Calculated properties

With r2SCAN+rVV10 with PBEsol's Born charges and ε∞, we obtain for anatase TiO$_2$ co-doped with 1 Sc substituting for Ti and 1 interstitial Li per 8 formula units (space group P1, lowest-energy configuration sampled, fully relaxed at zero pressure, a ≤ b in the parent anatase frame, single domain, strain held fixed, 0 K) (remark: this method missed its lab check; a very soft mode makes the permittivity uncertain along one axis; functionals disagree over twofold along one direction; functionals give different space groups; the cell is polar, so this may be a frozen ferroelectric's response) a smallest principal value of the zero-frequency dielectric tensor of 23.9, a second-largest principal static dielectric constant of 92.9 and a largest principal static dielectric constant of 381.

Calculations on gaseous Ga2(C2H6NO)2(Me)4 in the saturated vapor over solid Ga2(C2H6NO)2(Me)4 (C2H6NO has SMILES CN(C)[O-]) (crystal of discrete molecules packed in P21/c, 2 f.u. in the primitive cell) with PBE0-D4//rev-vdW-DF2 (remark: the same calculation in rev-vdW-DF2 missed its lab check on differences between like compounds; melting and decomposition are ignored; this method overstates metal-organics' vapor pressures, on average over tenfold) yield a mole fraction at T(P$_{vap}$ = 1 Torr) of 1.